## an isolated pair of neutral Mo and Ir atoms, lowest electronic state found
scalar-relativistic r2SCAN results
energy of the next electron configuration found above the lowest (0.8 Å apart): 0.08 eV
energy of the next electron configuration found above the lowest (0.9 Å apart): 0.14 eV
energy of the next electron configuration found above the lowest (1 Å apart): 0.39 eV
energy of the next electron configuration found above the lowest (1.1 Å apart): 0.06 eV
energy of the next electron configuration found above the lowest (1.2 Å apart): 0.19 eV
energy of the next electron configuration found above the lowest (1.3 Å apart): 0.58 eV

## a-SiO$_2$ with 4.1 surface OH sites per nm², band of the Si-O stretch of OH bonded to Si (mixed with the motion of the slab's own bonds; the lower in wavenumber of 2 such; one mode per cell) at the reacting site before the step O-H* + O-SiH3* → (O)2SiH2* + H2 (earlier: SiH3(NiPr2) binds at O-H and loses NiPr2 as HNiPr2), supercell cross-section 1.5 nm²
PBEsol results
remark: such values missed their lab check in r2SCAN+rVV10; one small patch, and a learned potential made the glass
harmonic wavenumber: 908 cm-1

## amorphous Ga2O3, O atom (of those within 4 Å) whose 1s level changes most at an O vacancy holding one H (charge +1)
HSE06 on r2SCAN geometries results
remark: such values missed their lab check; a learned potential made the glass; some sites include a lasting rearrangement of the glass
size of the quadrupole coupling C_Q of ¹⁷O (mean over 12 sites): 5.96 MHz
size of the quadrupole coupling C_Q of ¹⁷O (lowest of 12 sites): 4.37 MHz
size of the quadrupole coupling C_Q of ¹⁷O (highest of 12 sites): 7.54 MHz
scatter (1σ) of the size of the quadrupole coupling C_Q of ¹⁷O (over 12 sites): 0.99 MHz

## ordered Hf$_{0.5}$Zr$_{0.5}$O$_2$ in #2, arsenic interstitial defect, alloy with ordered site occupancies
r2SCAN with HSE06 band edges results
remark: a lower state may be missing; an unsure finite-size correction; the host's gap may be too narrow
transition level above valence band (+5/+3): 1.18 eV
transition level below conduction band (+5/+3): 4.20 eV

## the gas-phase reaction GaMe2(OiPr) → GaMe2(OH) + propene
PBE0-D3(BJ) results
remark: not checked against measurements
reaction enthalpy at 298 K: 66.8 kJ/mol
reaction entropy at 298 K and 1 bar: 177 J/(mol K)

## the gas-phase dissociative electron attachment e⁻ + SnF → Sn⁻ + F
ωB97M-V//ωB97X-D3(BJ) results
remark: not checked against measurements
thermochemical threshold energy at 0 K: 3.81 eV

## amorphous multicomponent oxide with In, Ga and Zn cations in a mole ratio of 2:2:1, O atom (neighbours Ga at 1.92 Å (which has 5 O), In at 2.05 Å (5 O), In at 2.12 Å (6 O)), no defects, quench #4, broadening = 1 eV, energy calibrated to expt. ZnO peak
r2SCAN with a full core hole results
remark: such values missed their lab check; a learned potential made the glass
onset of the O K-edge absorption (where the cross-section reaches 0.25 Mb): 531.52 eV
centroid of the O K-edge absorption (over 528 to 548 eV): 538.64 eV
peak energy of the O K-edge absorption (1st of 4 peaks): 533.9 eV
peak energy of the O K-edge absorption (2nd of 4 peaks): 539.9 eV
peak energy of the O K-edge absorption (3rd of 4 peaks): 541.5 eV
peak energy of the O K-edge absorption (4th of 4 peaks): 546.0 eV

## the reactant complex of the gas-phase ligand exchange Al(CH3CH(CH3)O)(CH3)2 + AlCl3 → Al(CH3CH(CH3)O)(CH3)Cl + Al(CH3)Cl2, singlet
ωB97X-D3(BJ) results
Al-C distance (bond that the reaction breaks): 1.94 Å
Al-C Mayer bond order (bond that the reaction breaks): 1.16
Al-Cl distance (bond that the reaction breaks): 2.23 Å
Al-Cl Mayer bond order (bond that the reaction breaks): 0.77
Al-Cl distance (bond that the reaction forms): 2.35 Å
Al-Cl Mayer bond order (bond that the reaction forms): 0.54